Computed values

crystal & space group & method & remark & result \\
\hline
Cs4Pa3US12 & Im-3m & r²SCAN+rVV10 shifted to the HSE06 gap & - & refractive index extrapolated to infinite wavelength 2.68; high-frequency dielectric constant 7.17; n at 589 nm 3.40; E_onset (direct absorption, α = 1/μm) 1.76 eV; calculated onset–gap separation (E_onset − E_gap) 0.01 eV; E_onset (direct absorption, α = 10/μm) 1.86 eV \\
CsK3Se2 & Pmc21 & r²SCAN+rVV10 & - & mean Bader effective charge QB of Cs 0.72 e; mean Bader effective charge QB of K 0.77 e; mean Bader effective charge QB of Se -1.52 e \\
orthorhombic francium ytterbium iodide FrYbI3 & Cmcm, #63 & r²SCAN+rVV10 & - & electron occupation of the 5d subshell per ytterbium atom 1.5; electron occupation of the 4f subshell per ytterbium atom 14; Yb 4f-band center vs. VBM (occupied states) -0.05 eV; electron occupation of the 5p subshell per iodine atom 5.4; I 5p-band center vs. VBM (occupied states) -4.25 eV \\
orthorhombic sodium indium chromium fluoride Na2InCrF8 & Cmmm, #65 & r²SCAN+U & - & closest Cr–F contact distance 1.87 Å; closest In–F contact distance 2.01 Å; closest Na–F contact distance 2.22 Å \\
orthorhombic potassium phosphide K2P3 & Fmmm, #69 & HSE06 & - & calculated band-gap energy 1.28 eV \\
BeAl2O4 & Pnma & r2SCAN & - & conduction-band effective mass along b 0.42 m0; a-axis electron effective mass 0.44 m0; effective mass of electrons along the crystallographic c axis 0.47 m0 \\
orthorhombic Ag-In-Ga compound Ag2In3Ga9 & Immm, #71 & r2SCAN & - & width of the hyperbolic region 0.00 eV; average interband ε₂ between 800 and 2500 nm 93 \\
PbMgCdBr6 & P-31c & r²SCAN+rVV10 & - & calculated lowest direct bandgap including spin-orbit interaction 2.87 eV \\
rhombohedral Y-Fe-Co compound Y2Fe3Co & R-3m, #166 & r2SCAN & - & L* 79; a* coordinate in CIELAB color space 1; color parameter b* 4; chroma (C*ab) 4 \\
C10H8N6Se2Zn & C2/c & r²SCAN+rVV10 & - & electron occupation of the 3d subshell per zinc atom 9.9; Zn 3d-band center vs. VBM (occupied states) -5.53 eV; electron occupation of the 2p subshell per carbon atom 2.6; C 2p-band center vs. VBM (occupied states) -5.17 eV; electron occupation of the 2p subshell per nitrogen atom 3.3; N 2p-band center vs. VBM (occupied states) -4.28 eV \\
Na2AgPtO4 & P2/m & r2SCAN & - & net magnetic moment μ 0.00 Bohr magnetons per atom \\
orthorhombic yttrium rhodium iridium boride Y2Rh2Ir3B4 & Fmmm, #69 & r2SCAN & - & real permittivity ε′ at 633 nm 3.7; imaginary dielectric function ε2(633 nm) 24 \\
orthorhombic potassium lithium phosphide K2LiP & Cmcm, #63 & r²SCAN+rVV10 & - & electron occupation of the 3p subshell per potassium atom 6.0; K 3p-band center vs. VBM (occupied states) -14.41 eV; electron occupation of the 3p subshell per phosphorus atom 4.8; P 3p-band center vs. VBM (occupied states) -0.46 eV \\
As2O2Cl6 & P21/c & r²SCAN+rVV10 shifted to the HSE06 gap & - & n (λ = 589 nm, E at 16° to a) 1.84; refractive index along the b axis at 589 nm 1.86; index of refraction at 589 nm for light polarized 38° from the c-axis 1.91 \\
rhombohedral thallium lead cobalt bromide TlPbCo2Br8 & R-3, #148 & r²SCAN+U+rVV10 & - & saturation magnetization 0.20 T; spin polarization ratio at the Fermi level -12 % \\
tetragonal Sc-Ta-Ni-Al compound ScTaNi4Al2 & P4/mmm, #123 & r2SCAN & metallic, and in good metals electrons carry most of the heat & ratio of bulk to shear moduli (K/G) 2.55; longitudinal sound velocity vL 5.64 km s⁻¹; transverse elastic wave velocity vt 2.86 km s⁻¹; mean acoustic wave velocity 3.21 km s⁻¹; θD 402 K; minimum lattice thermal conductivity 1.1 W/(m K) \\
monoclinic Sr-Pd-In compound SrPdIn & C2/m, #12 & r2SCAN & - & interband ε2 at 0.5 eV 36; interband ε2 at 0.75 eV 37; interband ε2 at 1 eV 43; interband ε2 at 1.25 eV 32; interband ε2 at 1.5 eV 20; interband ε2 at 2 eV 9.1 \\
monoclinic Cs3AsTe3 & C2/m, #12 & r²SCAN+rVV10 & - & main component Vzz of the EFG tensor at As -10.5 ×10²¹ V/m²; EFG asymmetry parameter η at the As site 0.03; magnitude of CQ(As) 79.2 MHz; highest-frequency As NQR line 39.6 MHz \\
rhombohedral scandium tungsten nitride ScWN3 & R3c, #161 & r2SCAN & - & ⟨V_Bader⟩(Sc) 8.9 Å3; ⟨V_Bader⟩(W) 10.0 Å3; ⟨V_Bader⟩(N) 13.0 Å3 \\
Cu12GeSi3 & P4/mmm & r2SCAN & - & Cu 3d contribution to N(EF) in states per eV per Cu atom 0.098; Ge 4s contribution to N(EF) in states per eV per Ge atom 0.092; Ge 4p contribution to N(EF) in states per eV per Ge atom 0.45; Si 3p contribution to N(EF) in states per eV per Si atom 0.44 \\
trigonal zinc beryllium selenide ZnBeSe2 & P3m1, #156 & r2SCAN & - & shear modulus μ 38.6 GPa; Young's modulus E 97.9 GPa; Poisson ratio 0.27; density 4.83 g/cm^3; bulk modulus B 70.3 GPa; universal anisotropy index A^U 0.25 \\
tetragonal Sr-In-Bi compound Sr2InBi4 & P-4m2, #115 & r²SCAN+rVV10 & - & reflectance (λ = 450 nm) 47 %; reflectance (λ = 550 nm) 36 %; reflectance (λ = 633 nm) 30 %; reflectance (λ = 650 nm) 32 % \\
monoclinic Cu-In compound Cu11In9 & P2/m, #10 & r2SCAN & - & g(EF) 0.22 per eV per atom \\
tetragonal SrGeN2 & I-42d, #122 & r²SCAN shifted to the HSE06 gap & - & index of refraction at 589 nm for light polarized perpendicular to the c-axis 2.34; refractive index for 589 nm light polarised parallel to the c-axis 2.22 \\